HSE06 on r²SCAN geometries run on amorphous-phase InGaZnO4, O atom (bonded to 2 In and 1 Zn; 3.39 Å from the defect) at an O vacancy holding one H (charge -1; as H on metal; the missing O was bonded to 3 In; nearest metals In at 1.9 Å, In at 2.0 Å, In at 2.2 Å, Zn at 3.0 Å and In at 3.1 Å) (remark: such values missed their lab check; a learned potential made the glass; it may ionize in a larger cell; metals trap two of the electrons, and in HSE06 such forms are almost never as stable as charge +1) finished: ¹⁷O quadrupolar coupling constant C_Q = 3.67 MHz